Simulation summary

* Al2Cu9La3 (Immm): r2SCAN net magnetization 0.0 Bohr magnetons per atom